DFT results

Zr2N2S (P-3m1), (0001) surface / r2SCAN / γ_surf: 1.14 J/m2
ZnSnAsP(010) slab (Cc, monoclinic) / r²SCAN+rVV10 / γ_surf: 0.86 J/m2
Cd2Ge2AsP3(001) slab (C2, monoclinic) / r2SCAN / γ_surf: 0.75 J/m2
AlSiS(0001) slab (R-3m, rhombohedral) / r²SCAN+rVV10 / γ_surf: 0.12 J/m2